Calculated properties

## the reaction CH2CC* → CHCC* + H* on Si-terminated C49-TiSi2(021) (axes a < c < b)
optB88-vdW//rev-vdW-DF2 results
remark: the same calculation in rev-vdW-DF2 missed its lab check
transition-state energy relative to the adsorbed reactant: 0.96 eV

## CH3CH2NHCH3* → CH3CHNHCH3* + H* on Ru(0001)
r2SCAN+rVV10//rev-vdW-DF2 results
remark: the same calculation in rev-vdW-DF2 missed its lab check
transition-state energy relative to the adsorbed reactant: 0.57 eV
transition-state energy referenced to the vapor-phase reactant: -1.06 eV